| crystal | symmetry | system | functional | result |
|---|---|---|---|---|
| LaCeO₃ | P3m1 | - | GGA-PBEsol | net magnetization 0.20 Bohr magnetons per atom |
| Sr₂CuO₂Br₂ | I4/mmm | uniaxial strain ε = +1.5% along [001] | r2SCAN+D3(BJ) | mean strain normal to the load axis -0.179 % |